triclinic CoTcO$_{4}$Br in P$\bar{1}$, #2 / r²SCAN+U+rVV10 / first-neighbor distance r(Tc–O) 1.68 Å / first-neighbor distance r(Co–O) 2.04 Å / first-neighbor distance r(Co–Br) 2.48 Å
orthorhombic Sr$_{3}$Zn$_{6}$Sn$_{5}$ in Pmmn, #59 / r²SCAN / shortest Zn–Zn bond length 2.61 Å / first-neighbor distance r(Zn–Sn) 2.69 Å / first-neighbor distance r(Sr–Sn) 3.38 Å
C4H12N2O13Sr2 in P-1 / r²SCAN+rVV10 / first-neighbor distance r(O–H) 0.97 Å / first-neighbor distance r(C–H) 1.09 Å / first-neighbor distance r(O–N) 1.25 Å / first-neighbor distance r(C–O) 1.26 Å / first-neighbor distance r(Sr–O) 2.49 Å
cubic HfCuAgZn in F$\bar{4}$3m, #216 / r²SCAN / first-neighbor distance r(Cu–Zn) 2.74 Å / first-neighbor distance r(Hf–Ag) 2.74 Å / first-neighbor distance r(Hf–Cu) 2.74 Å
orthorhombic Y$_{2}$Zn in Pnma, #62 / r²SCAN / first-neighbor distance r(Y–Zn) 2.95 Å
monoclinic K$_{2}$YScS$_{4}$ in P2/m, #10 / r²SCAN / first-neighbor distance r(Sc–S) 2.64 Å / first-neighbor distance r(Y–S) 2.74 Å / first-neighbor distance r(K–S) 3.13 Å
monoclinic K$_{2}$Na$_{2}$Sm$_{4}$Ta$_{2}$O$_{13}$ in C2/c, #15 / r²SCAN / first-neighbor distance r(Ta–O) 1.84 Å / first-neighbor distance r(Na–O) 2.27 Å / first-neighbor distance r(Sm–O) 2.35 Å / first-neighbor distance r(K–O) 2.80 Å
SrAg2RuCl8 (strontium silver ruthenium chloride) in P-1, #2 / r²SCAN+rVV10 / first-neighbor distance r(Ru–Cl) 2.30 Å / first-neighbor distance r(Ag–Cl) 2.55 Å / first-neighbor distance r(Sr–Cl) 2.87 Å
cubic HfPtAuZn in F$\bar{4}$3m, #216 / r²SCAN / first-neighbor distance r(Hf–Au) 2.80 Å / first-neighbor distance r(Hf–Pt) 2.80 Å / first-neighbor distance r(Pt–Zn) 2.80 Å
orthorhombic Ba$_{2}$PdH$_{4}$ in Pnma, #62 / r²SCAN / first-neighbor distance r(Pd–H) 1.78 Å / first-neighbor distance r(Ba–H) 2.76 Å
Rb3LaO3 in Imma / r²SCAN / first-neighbor distance r(La–O) 2.26 Å / first-neighbor distance r(Rb–O) 2.72 Å
orthorhombic Ti$_{2}$Ga$_{2}$Al in Cmc2$_{1}$, #36 / r²SCAN / first-neighbor distance r(Ti–Ga) 2.56 Å / first-neighbor distance r(Ga–Al) 2.61 Å